1. amorphous HfO2 with 6.7 OH per nm² after the reaction O-H* + Ru(C6H6)(chd) → O-Ru(C6H6)(chd·H)*, reaction Ru(C6H6)(chd·H)* + H2 → RuH(C6H6)* + chd·H2, in-plane cell area 1.19 nm²: optB88-vdW//r2SCAN+rVV10 (remark: not checked against measurements; one patch of a glass that a learned potential made; other bonds change too) energy of the adsorbed products relative to the separated reactants 0.26 eV, reaction energy including product desorption, relative to the separated reactants 0.82 eV, product desorption energy 0.55 eV